Calculated properties

r²SCAN+U run on Fe₄F₁₃ (space group R3) finished: bulk modulus B_0 = 24 GPa
r²SCAN+U run on BeTi₂O₄ (space group P2₁/c) finished: formation energy = -3.11 eV/atom
r2SCAN run on VAsO5 (space group P1), (101) surface (remark: perhaps lowered by a distortion) finished: specific surface energy = 0.33 J m-2
r2SCAN run on Ra₆Bi₂O₁₁ (space group I4̄) finished: D_calc = 8.48 g cm⁻³, energy relative to competing phases = 27 meV/atom, atomization energy per atom = 4.50 eV/atom
HSE06 run on Ag5Fe3F14 (space group R-3m) finished: computed minimum direct band gap = 2.25 eV
r2SCAN run on Mn₃Fe(101̄1) surface (space group R3̄m) (remark: perhaps lowered by a distortion) finished: specific surface energy = 1.87 J m-2
r2SCAN run on Mn₃Sb₂ (space group P4₂/mcm) finished: maximum on-site magnetic moment = 4.18 μB, magnetization = 0.00 T, energy gain of the FM state over the most stable alternative spin configuration = -315.2 meV per magnetic atom
diffusion Monte Carlo on cohesion (with LDA's fixed nodes) run on Sc(IO₃)(SeO₄) (space group P3) finished: DMC atomization energy per atom = 4.00 eV/atom
r2SCAN run on B2 FeRh (space group Pm-3m), (210) surface finished: specific surface energy = 2.38 J m-2
r²SCAN+rVV10 run on ZnSbCl₇ (space group P1̄) finished: D_calc = 3.19 g cm⁻³, energy relative to competing phases = 3 meV/atom, atomization energy per atom = 2.59 eV/atom
r2SCAN run on Sr₂Ga₂Si₃O₉ (space group R3) finished: D_calc = 3.61 g cm⁻³, energy relative to competing phases = 194 meV/atom, atomization energy per atom = 5.67 eV/atom
r²SCAN+rVV10 run on InWO (space group P3̄) finished: cell volume per atom = 16.6 A^3/atom
r2SCAN run on Mn₂IrPd₂Cu (space group P4/mmm) finished: formation energy = -0.26 eV/atom
HSE06 run on CuHgFeS₃ (space group C2) finished: computed minimum direct band gap = 1.36 eV
HSE06 run on KBC₂O₆ (space group I4̄2d) finished: computed minimum direct band gap = 7.19 eV, D_calc = 2.07 g cm⁻³, energy relative to competing phases = 6 meV/atom
r2SCAN run on Ba₂Mn₃CuAs₃Te (space group P4/nmm) finished: magnetic moment per atom = 0.00 μB per atom